* F-bearing a-HfO2 + 6.7 HF(ads)/nm² in a rearranged geometry, 1.20 nm² cell: r²SCAN+rVV10 (remark: a rebuilt layer, which a real surface needn't reach; from a provisional projection; one patch of a glass that a learned potential made) mean ICOHP of the intact back bonds to Hf before the modification (surface O bonded to 1 H of the added atoms) -4.92 eV, mean ICOHP of the intact back bonds to Hf after the modification (surface O bonded to 1 H of the added atoms) -4.71 eV